Simulation summary

As measured, Zr3Sn (Pm-3n) has a = 5.634 Å (beta-W type, Guinier X-ray diffraction). At the DFT (PBEsol) level, A15 Zr3Sn (Pm-3n) shows a mass per unit volume of 7.559 g/cm³, an avg. NN distance rNN of 2.865 angstrom, a unit-cell parameter a of 5.565 angstrom and a ⟨dNN⟩ (Zr site, 14-fold coordination) of 3.234 angstrom.
According to r2SCAN meta-GGA, the zirconium platinum silicide Zr4PtSi4 (C2/m, No. 12) has a mass per unit volume of 7.187 g/cm³, an avg. NN distance rNN of 2.556 angstrom, a unit-cell parameter a of 9.901 angstrom, a lattice constant b of 3.803 angstrom, a cell parameter along the c axis of 8.749 angstrom and a lattice angle β of the conventional cell of 109.4 degrees.
According to r2SCAN meta-GGA, the tin aluminum fluoride SnAlF5 (Immm, No. 71) has a mass per unit volume of 3.856 g/cm³, an avg. NN distance rNN of 1.876 angstrom, a unit-cell parameter a of 3.722 angstrom, a lattice constant b of 6.818 angstrom, a cell parameter along the c axis of 8.170 angstrom and a ⟨dNN⟩ (Sn site, 2-fold coordination) of 2.313 angstrom.
At the r2SCAN meta-GGA level, ScHf3C2Se2 (P3m1, No. 156) shows a mass per unit volume of 9.946 g/cm³, an avg. NN distance rNN of 2.418 angstrom, a unit-cell parameter a of 3.440 angstrom, a cell parameter along the c axis of 12.42 angstrom and a ⟨dNN⟩ (Se site, 6-fold coordination) of 2.762 angstrom.
According to r2SCAN+D3(BJ), the indium aluminum selenide InAl3Se4 (P6_3mc, No. 186) has a mass per unit volume of 4.098 g/cm³, an avg. NN distance rNN of 2.495 angstrom, a unit-cell parameter a of 3.803 angstrom, a cell parameter along the c axis of 33.11 angstrom and a ⟨dNN⟩ (Se site, 3-fold coordination) of 2.495 angstrom.
At the HSE06 hybrid DFT level, the cesium zinc phosphide CsZnP (P-6m2, No. 187) shows a mass per unit volume of 4.428 g/cm³, an avg. NN distance rNN of 2.844 angstrom, a unit-cell parameter a of 4.129 angstrom, a cell parameter along the c axis of 5.824 angstrom and a ⟨dNN⟩ (Cs site, 12-fold coordination) of 3.763 angstrom.
Experimentally, AgInTe2 (chalcopyrite, I-42d) has a density of 6.12 g/cm³ (X-ray). At the r2SCAN meta-GGA level, AgInTe2 (silver indium ditelluride) (Pmc2_1, No. 26) shows a mass per unit volume of 5.829 g/cm³ and an avg. NN distance rNN of 2.784 angstrom.
At the r2SCAN meta-GGA level, Mg8Pt4Pd2LiZn (P2/m, No. 10) shows a mass per unit volume of 8.250 g/cm³, an avg. NN distance rNN of 2.716 angstrom, a unit-cell parameter a of 7.744 angstrom, a lattice constant b of 4.464 angstrom, a cell parameter along the c axis of 7.779 angstrom and a lattice angle β of the conventional cell of 109.4 degrees.
At the rev-vdW-DF2 level, Mn2GeCl6 (P-31m) shows a mass per unit volume of 3.116 g/cm³, an avg. NN distance rNN of 2.551 angstrom, a unit-cell parameter a of 6.483 angstrom, a cell parameter along the c axis of 5.785 angstrom and a ⟨dNN⟩ (Cl site, 3-fold coordination) of 2.581 angstrom.
At the r2SCAN+D3(BJ) level, the zirconium chromium selenide ZrCr2Se8 (P-3m1, No. 164) shows a mass per unit volume of 4.770 g/cm³, an avg. NN distance rNN of 2.217 angstrom, a unit-cell parameter a of 7.326 angstrom, a cell parameter along the c axis of 6.193 angstrom and a ⟨dNN⟩ (Cr site, 4-fold coordination) of 2.188 angstrom.
At the r2SCAN meta-GGA level, Sc2InB2N5 (P-1, No. 2) shows a mass per unit volume of 4.560 g/cm³, an avg. NN distance rNN of 1.702 angstrom, a unit-cell parameter a of 5.271 angstrom, a lattice constant b of 5.829 angstrom, a cell parameter along the c axis of 7.620 angstrom and a ⟨dNN⟩ (B site, 6-fold coordination) of 2.038 angstrom.
According to r2SCAN meta-GGA, the lanthanum silver oxide LaAg2O4 (I4_1/a, No. 88) has a mass per unit volume of 7.216 g/cm³, an avg. NN distance rNN of 2.128 angstrom, a unit-cell parameter a of 6.086 angstrom, a cell parameter along the c axis of 10.40 angstrom and a ⟨dNN⟩ (Ag site, 4-fold coordination) of 2.070 angstrom.
According to r2SCAN meta-GGA, Ta2Au3 intermetallic (I4/mmm, No. 139) has a mass per unit volume of 18.18 g/cm³, an avg. NN distance rNN of 2.873 angstrom, a unit-cell parameter a of 2.910 angstrom, a cell parameter along the c axis of 20.55 angstrom and a ⟨dNN⟩ (Ta site, 12-fold coordination) of 2.894 angstrom.
At the r2SCAN meta-GGA level, In3RbNa2BiAs (P3m1, No. 156) shows a mass per unit volume of 4.534 g/cm³, an avg. NN distance rNN of 3.054 angstrom, a unit-cell parameter a of 5.514 angstrom, a cell parameter along the c axis of 10.57 angstrom and a ⟨dNN⟩ (In site, 11-fold coordination) of 3.503 angstrom.
At the r2SCAN meta-GGA level, YGa2 (Cmcm) shows a mass per unit volume of 5.907 g/cm³, an avg. NN distance rNN of 2.892 angstrom, a unit-cell parameter a of 4.532 angstrom, a lattice constant b of 14.71 angstrom, a cell parameter along the c axis of 3.850 angstrom and a ⟨dNN⟩ (Ga site, 12-fold coordination) of 3.171 angstrom.
At the r2SCAN meta-GGA level, Hg3SnSe3Te (Amm2, No. 38) shows a mass per unit volume of 8.829 g/cm³, a unit-cell parameter a of 4.179 angstrom, a lattice constant b of 11.66 angstrom, a cell parameter along the c axis of 8.374 angstrom and a ⟨dNN⟩ (Hg site, 6-fold coordination) of 2.955 angstrom.
In the lab, WTe2 (orthorhombic, Pmn21) shows a density of 9.44 g/cm³. According to r2SCAN+rVV10, 2H-tungsten telluride (P6_3/mmc, No. 194) has a mass per unit volume of 9.408 g/cm³, an avg. NN distance rNN of 2.726 angstrom, a unit-cell parameter a of 3.545 angstrom, a cell parameter along the c axis of 14.24 angstrom and a ⟨dNN⟩ (W site, 6-fold coordination) of 2.726 angstrom.
According to r2SCAN meta-GGA, MgAl intermetallic (C2/m, No. 12) has a mass per unit volume of 2.248 g/cm³, an avg. NN distance rNN of 2.914 angstrom, a unit-cell parameter a of 10.01 angstrom, a lattice constant b of 2.970 angstrom, a cell parameter along the c axis of 5.197 angstrom and a lattice angle β of the conventional cell of 101.1 degrees.
According to r2SCAN meta-GGA, W6IrRh intermetallic (Pm-3, No. 200) has a mass per unit volume of 18.75 g/cm³, an avg. NN distance rNN of 2.564 angstrom, a unit-cell parameter a of 4.984 angstrom and a ⟨dNN⟩ (W site, 14-fold coordination) of 2.896 angstrom.
At the r2SCAN meta-GGA level, LuPo (lutetium polonide) (P6_3/mmc, No. 194) shows a mass per unit volume of 10.54 g/cm³, an avg. NN distance rNN of 3.145 angstrom, a unit-cell parameter a of 4.123 angstrom, a cell parameter along the c axis of 8.221 angstrom and a ⟨dNN⟩ (Lu site, 6-fold coordination) of 3.145 angstrom.
According to r2SCAN meta-GGA, Sr3LaTa2Fe2O12 (P1, No. 1) (collinear AFM, moments changing sign from one (001) plane to the next) has a mass per unit volume of 6.994 g/cm³ and an avg. NN distance rNN of 2.091 angstrom.
At the r2SCAN meta-GGA level, CsMnFeO6 (P-31m) (remark: not the ground state) shows a mass per unit volume of 4.076 g/cm³, an avg. NN distance rNN of 1.958 angstrom, a unit-cell parameter a of 4.890 angstrom, a cell parameter along the c axis of 13.36 angstrom and a ⟨dNN⟩ (Fe site, 6-fold coordination) of 1.835 angstrom.
According to r2SCAN meta-GGA, Ti3SnC (Pm-3m) has a mass per unit volume of 6.020 g/cm³, an avg. NN distance rNN of 2.290 angstrom, a unit-cell parameter a of 4.230 angstrom and a ⟨dNN⟩ (Sn site, 12-fold coordination) of 2.991 angstrom.
According to r2SCAN meta-GGA, the niobium telluride Nb3Te5 (P1, No. 1) has a mass per unit volume of 7.341 g/cm³, an avg. NN distance rNN of 2.762 angstrom, a unit-cell parameter a of 6.550 angstrom, a lattice constant b of 8.007 angstrom, a cell parameter along the c axis of 8.868 angstrom and a mean first-shell distance at the Te site of 2.806 angstrom.